DFT results

C (space group Fd-3m), Mg on C's site next to N on C's site, charge 0, Cs but nearly C3v symmetry
functional: HSE06 at r2SCAN's lattice
⟨d(N–C)⟩ over 3 C neighbors of the defect N: 1.479 Å